AlReNb₆ in Pm3̄, cubic by rev-vdW-DF2 -> calculated bandgap 0.00 eV
wurtzite beryllium telluride, under an applied pressure of 2 GPa by DFT-r2SCAN -> change in cell volume -3.114 %
TaLuYAsO₈ in I4̄m2, tetragonal by DFT-r2SCAN -> density 6.586 g/cm^3, avg. NN distance rNN 1.852 Å, a-axis length 7.125 Å, c lattice constant 6.435 Å, Ta-site bond length averaged over the 4 nearest neighbours 1.839 Å
PoAlGaS₄ in I4̄, tetragonal by rVV10+SOC -> transverse elastic wave velocity in the polycrystal 2.122 km s⁻¹, Debye temperature from elastic constants 238.6 K
BAl₃P₃As in Pmm2, orthorhombic by DFT (LDA) (remark: without LO-TO splitting) -> maximum zone-center phonon frequency (no LO-TO splitting) 626 1/cm
Tl3TeCl in C2/m by DFT-PBEsol -> calculated bandgap 0.35 eV
Pb₄S₃Te in Cmmm, orthorhombic by MACE-MPA-0 (machine-learned potential) -> E_form -0.48 eV atom⁻¹
ruthenium ditelluride in Pa3̄, cubic, under an applied pressure of 1 GPa by PBEsol+DMFT -> largest paramagnetic-state d-shell local moment at long times 0.032 μB, max. instantaneous d moment 1.332 μB